Computed values

formula; system; method; remark; result
α-cristobalite SiO2(101) with 4.9 single silanols per nm²; "C atom (in C3H10NOSi; bonded to 3 H and N; one of 2 alike) of the adsorbed product of the step O-SiMe2(NMe2)* + H2O → O-SiMe(NMe2)(OH)* + CH4 (earlier: SiMe2(NMe2)2 binds at O-H and loses NMe2 as HNMe2), coverage 0.61 per nm²"; HSE06 ΔSCF on r²SCAN+rVV10 geometries; "its lab check passed, but had no case like this; the product may have lower forms"; C 1s binding energy (referenced to the vacuum level of the adsorbate-free surface, calibrated to one measured line) 291.08 eV
bare (0001)-oriented ruthenium surface; "C atom (in C3H9Si; bonded to 3 H and Si) of reacted SiMe3Cl (split into C3H9Si (on Ru) and Cl (on Ru)), surface coverage 0.99 nm⁻²"; RPBE ΔSCF on r²SCAN+rVV10 geometries; "its lab check passed, but had no case like this; other products may be lower"; carbon 1s electron binding energy below the Fermi level after calibration against a single experimental peak 283.59 eV
bare (110)-oriented molybdenum surface; "C atom (in C8H10O2Ru; bonded to 2 H, C and Ru; one of 2 alike) of reacted tricarbonyl(2,3-dimethylbutadiene)ruthenium (split into C8H10O2Ru (on Mo) and CO (on Mo)), surface coverage 0.89 nm⁻²"; r²SCAN ΔSCF on r²SCAN+rVV10 geometries; "its lab check passed, but had no case like this; other products may be lower"; carbon 1s electron binding energy below the Fermi level after calibration against a single experimental peak 283.68 eV
amorphous Al2O3 with a surface OH density of 7.2 nm⁻²; "C atom (bonded to 2 H, N and C; one of 2 alike) of intact adsorbed SiH3(NEt2), surface coverage 0.90 nm⁻²"; r²SCAN ΔSCF on r²SCAN+rVV10 geometries; "its lab check passed, but had no case like this; one small patch, and a learned potential made the glass; the surface is metastable, as it has a lower form"; C 1s binding energy (referenced to the vacuum level of the adsorbate-free surface, calibrated to one measured line) 291.15 eV